DFT results

## a-SiO2 with an OH site density of 4.1 sites/nm², reaction O-H* + Ru(cymene)(chd) → O-Ru(chd)(cymene·H)* (Ru(cymene)(chd) = (1,3-cyclohexadiene)(p-cymene)ruthenium) at a full inhibitor layer of acetic acid (bound by AcOH + OH* → C2H3O2* + H2O; 3.4 per nm²), less one molecule per cell,, A = 1.45 nm² per cell
rev-vdW-DF2//r2SCAN+rVV10 results
remark: not checked against measurements; one patch of a glass that a learned potential made; the slab has a lower form
energy of the adsorbed products relative to the separated reactants: 0.19 eV